First-principles data

r²SCAN+SOC gives Al replacing Ge in K4Au7Ge2 [R-3m] (substituted fraction x = 1/4) an average DOS within approximately ±0.4 eV of the Fermi level of 0.233 states/eV per atom.